First-principles data

Formula; Space group; Case; Method; Remark; Result; experiment
InGaTeS; Pm; Pm order with 0% unlike pairs; HSE06+D3; -; calculated band gap 1.17 eV; -
Mg5ZnS2Te4; P3m1, no. 156; -; DFT (LDA); -; calculated smallest direct gap 1.438 eV; -
Ca5Bi2OSe; P4/mmm, no. 123; -; AM05; -; volume 26.5 Å³ per atom; -
Mg4Sn2S3Se3; Cm, no. 8; -; hybrid DFT (HSE06); -; "calculated smallest direct gap 1.538 eV; hole mass (harmonic mean over directions) 0.539 m_e"; -
Cs2LaRuO6; Fm-3m, no. 225; -; MACE-MPA-0 (machine-learned potential); -; bulk modulus 90 GPa; -
Ti4RuZn; P4/mmm, no. 123; -; DFT (r2SCAN); -; volume 15.7 Å³ per atom; -
WVS4; Cm; on the lattice of WMoS4; vdW-DF-cx; -; density of states within about 0.2 eV of the Fermi level 0.518 states/eV per atom; -
LiTiPtGa; P4/nmm, no. 129; -; hybrid DFT (HSE06); -; calculated band gap 0.00 eV; -
L12 AgCu3; -; -; DFT (LDA); -; "shear modulus (Hill average) 56.27 GPa; Young's modulus (Hill average) 152.5 GPa; elastic constant C11 211.9 GPa; elastic constant C12 157.3 GPa; elastic constant C44 90.91 GPa; Poisson's ratio (Hill average) 0.355"; -
ScBiO4; Cmmm; +1% biaxial strain in the (010) plane; WC; -; median energy of the optical transitions 5.729 eV; -
C6H18B3Cl6N3Si3; R3c, no. 161; -; HSE06+D3(BJ); -; calculated smallest direct gap 6.765 eV; -
D019 WIr3; P63/mmc; +1.6% biaxial strain in the (11-20) plane; DFT-PBEsol; -; "density of states within about 0.2 eV of the Fermi level 0.548 states/eV per atom; energy relative to the unstrained cell 17.62 meV/atom; mean in-plane stress, positive in tension 12.05 GPa"; -
LaAu2Li2; I4/mmm; +1.6% biaxial strain in the (001) plane, other dimensions held; DFT (r2SCAN); -; "density of states within about 0.2 eV of the Fermi level 0.464 states/eV per atom; energy relative to the unstrained cell 4.140 meV/atom; mean in-plane stress, positive in tension 1.903 GPa"; -
Ga2Al2N3P; Cm, no. 8; under uniaxial strain of +2% in the [001] direction; AM05; -; density of states within about 0.2 eV of the Fermi level 0.040 states/eV per atom; -
LaAgN; P4/nmm, no. 129; -; MACE-MPA-0 (machine-learned potential); doubtful: it relaxed to a cell whose proportions differ from the given one's by over 8%; "elastic constant C11 42.03 GPa; elastic constant C12 45.94 GPa; elastic constant C13 9.68 GPa; elastic constant C33 41.32 GPa; elastic constant C44 -1.73 GPa"; -
MgZr3N4; Pm-3m; -; hybrid DFT (HSE06); -; formation energy -1.70 eV per atom; -
Ba3La3InO9; R3, no. 146; -; SevenNet-l3i5 (machine-learned potential); -; "shear modulus (Hill average) 26.07 GPa; Young's modulus (Hill average) 71.24 GPa; elastic constant C11 138.0 GPa; elastic constant C12 71.36 GPa; elastic constant C13 51.66 GPa; elastic constant C33 173.8 GPa"; -
WCo; Pm-3m, no. 221; -; PBEsol+DMFT; not the ground state; "largest lasting moment of a d shell in the paramagnet 0.804 μB; largest instantaneous moment of a d shell 1.589 μB; mass enhancement of the quasiparticles 1.860"; -
ScRhSn; Pnma; -; MACE-MPA-0 (machine-learned potential); -; volume 19.7 Å³ per atom; -
Hf5Pt4Au; P4/mmm, no. 123; -; PET-OMat-S (machine-learned potential); -; "shear modulus (Hill average) 27.06 GPa; Young's modulus (Hill average) 77.12 GPa; elastic constant C11 198.4 GPa; elastic constant C12 157.2 GPa; elastic constant C13 159.5 GPa; elastic constant C33 192.7 GPa"; -
MoMn2Al5; I4/mmm, no. 139; -4.5% strain along [100], no Poisson relaxation; SCAN+rVV10; -; magnetic moment 0.62 μB per atom; -
CoAuAgIn; I-4m2; at 6 GPa; DFT-PBEsol; -; calculated band gap 0.00 eV; -
Sc2GeO2; I4/mmm, no. 139; -; DFT (r2SCAN); -; density of states within about 0.2 eV of the Fermi level 0.251 states/eV per atom; -
NiCu4; P4_2/m, no. 84; -; hybrid DFT (HSE06); -; calculated band gap 0.00 eV; Cu0.8Ni0.2 (alloy): band gap = 0 eV (metallic, no gap)